Computed values

InAl3N2As2 [Cm] by LDA => density of states N(E) averaged over approximately E$_F$ ± 0.2 eV 0.137 states/eV per atom
cubic CdPdNiIn [F$\bar{4}$3m, cubic] by HSE06 => density of states N(E) averaged over approximately E$_F$ ± 0.2 eV 0.345 states/eV per atom, ⟨v$_F$⟩ 10.55 10⁵ m/s, isotropic shear modulus μ (Hill approximation) 30.63 GPa, isotropic Young's modulus in the Voigt–Reuss–Hill (VRH) scheme 84.97 GPa, c$_{11}$ 137.9 GPa, c$_{12}$ 119.0 GPa